DFT results

| compound | space group | system | method | remark | result |
|---|---|---|---|---|---|
| 4H-SiC | P63mc | Ge on Si's site next to a vacancy of C, on the hexagonal site of Si and the quasi-cubic site of C, net spin 0 μB at charge +2 and 1 μB at charge +1 | r2SCAN + one-dimensional multiphonon theory with HSE06 coupling | such values missed their lab check badly, and real capture can be far faster | direct multiphonon hole capture cross-section at 300 K, charge state +1 1.2e-19 cm² |
| HfZrO4 | Pc | Mg on Hf's site next to interstitial H, net spin 1 μB at charge -2 and 0 μB at charge -3 | DD-r2SCAN + one-dimensional multiphonon theory with HSE06 coupling | one charge is never the lowest (negative U); a lower electronic state was found; the pair isn't bound at some charges; one vibration describes it poorly; the carrier changes its orbital on the way; from an extrapolated curve; such values missed their lab check badly, and real capture can be far faster | direct multiphonon-emission cross section for conduction-band electron capture at 300 K, q = -2 1.5e-19 cm² |